Computed values

When the reaction Ru(EtCp)2 → C14H17Ru* + H* (by C-H scission; Ru(EtCp)2 = bis(ethylcyclopentadienyl)ruthenium) at a full inhibitor layer of bis(dimethylamino)dimethylsilane (bound by SiMe2(NMe2)2 → SiC4H12N* + C2H6N*; 1.3 per nm²), less one molecule per cell, on bare W(110) surface (1.48 nm² cell, gas at 10 Pa) is calculated with transition-state theory on rev-vdW-DF2//r2SCAN+rVV10 (remark: not checked against measurements; with estimated vibrations), the Arrhenius activation energy of the surface reaction starting from the adsorbed state at 250 °C is 0.59 eV, the log10[k(250 °C)/s⁻¹] for the adsorbed precursor state reacting is 7.4, the log10 of the rate constant of the reverse reaction in s⁻¹ at 250 °C is 4.4 and the log10 γ (γ = reaction probability per collision) at 250 °C is 0.0.
When an ordered monolayer of the thiol C6H6S (R-SH → RS* + H*, R = phenyl, H* on a surface anion) on Al2O3(0001) (α phase, clean surface) (3.41 molecules per nm², 2 per cell) is calculated with BEEF-vdW on rev-vdW-DF2 geometries (remark: this kind of calculation missed its lab check; such changes were mostly too negative), the WF shift vs. uncoated substrate (flat-band vacuum-level step) is 0.07 eV.
When the gas-phase dissociative electron attachment e⁻ + AlCl(OSiH3) → AlCl + SiH3O⁻ is calculated with PBE0-D3(BJ)//ωB97X-D3(BJ) (remark: not checked against measurements), the 0 K thermochemical threshold energy is 0.60 eV.
When the point defect Co_B in cubic BAs in #216 (charge -1, 3 unpaired electrons) is calculated with DFT (r2SCAN), the Co displacement from the ideal lattice site is 0.00 Å.
We ran ωB97X-D3(BJ) on the transition state of the gas-phase abstraction Pt(CH3)3Cp + H → Pt(CH2)(CH3)2Cp + H2 (doublet path) and found that its interatomic distance R(C-H) of the cleaving bond is 1.36 Å, its Mayer bond order for the C-H bond being cleaved is 0.48, its r_H–H (bond being formed) is 0.95 Å and its forming-bond H-H bond order (Mayer) is 0.47.
We ran transition-state theory on rev-vdW-DF2//r2SCAN+rVV10 on tricarbonyl(trimethylenemethane)ruthenium adsorbed on a full inhibitor layer of butylphosphonic acid (bound by BuPO3H2 + OH* → PC4H10O3* + H2O; 3.4 per nm²), less one molecule per cell, on OH-terminated amorphous SiO2 (4.1 OH nm⁻²) (1.45 nm² cell, gas at 10 Pa) (remark: not checked against measurements; one patch of a glass that a learned potential made; the slab has a lower form; with estimated vibrations) and found that its log10(equilibrium coverage) of the molecularly adsorbed species at 250 °C, as a fraction of sites and with reactions neglected is -8.7.
When L12 ZrPt3 in Pm-3m (r2SCAN structure) is calculated with HSE06 + Boltzmann transport with a constant mean free path (remark: the same calculation in r2SCAN missed its lab check; the mean Hall coefficient's sign depends on the scattering that is assumed), the initial slope dρ_H/dB of the ordinary Hall resistivity at 295 K (negative if electron-like) is -19.8 ×10⁻¹⁰ m³/C.
When the gas-phase dissociative ionization e⁻ + Rh(PMe3) → Rh + PMe3⁺ + 2 e⁻ is calculated with PBE0-D3(BJ)//ωB97X-D3(BJ) (remark: not checked against measurements; a ground state's spin is unsure; an atom's spin-orbit lowering may be too small), the 0 K thermochemical threshold energy is 9.73 eV.
We ran PBEsol + Landauer transport on interstitial O at the (011) twin boundary in MnP-type NiSi (1.51 solute atoms per nm²) (remark: the same calculation in r2SCAN missed its lab check on pure metals' clean boundaries; may not be converged) and found that its added area-specific resistance vs. the undoped boundary is -0.12 fΩ m², its resistance–area product (RA) is 1.66 fΩ m², its average probability of electron reflection is 48.7 % and its Landauer conductance per unit area is 0.2927 ×10¹⁵ S/m².
When benzoic acid adsorbed on OH-terminated amorphous HfO2 (6.7 OH nm⁻²) (1.19 nm² cell) is calculated with transition-state theory on ωB97M-V//r2SCAN+rVV10 (remark: not checked against measurements; one patch of a glass that a learned potential made), the activation energy for molecular desorption from the Arrhenius equation at 250 °C is 1.72 eV, the decadic logarithm of the molecular desorption rate constant in s⁻¹ at 150 °C is -2.0, the decadic logarithm of the molecular desorption rate constant in s⁻¹ at 250 °C is 2.0, the decadic logarithm of the molecular desorption rate constant in s⁻¹ at 350 °C is 4.6 and the decadic logarithm of the molecular desorption rate constant in s⁻¹ at 450 °C is 6.5.
When interstitial Ta in AlSb in F-43m (in the growth that favours it most, with chemical potentials relative to the elements of -0.37 eV for Ta) is calculated with r2SCAN+rVV10 with HSE06 band edges (remark: a lower state may be missing; not checked against measurements), the defect formation energy of the +2 charge state for E_F at the valence band edge is 2.14 eV, the defect formation energy of the +1 charge state for E_F at the valence band edge is 2.80 eV, the defect formation energy of the 0 charge state for E_F at the valence band edge is 3.86 eV, the defect formation energy of the -1 charge state for E_F at the valence band edge is 5.29 eV and the E_form (E_F at midgap) is 3.68 eV.
When the point defect W_i in 3C-SiC is calculated with r2SCAN with HSE06 band edges (remark: a lower state may be missing), the most positive stable charge state is 4 e and the lower end of the stable charge-state range is 0.00 e.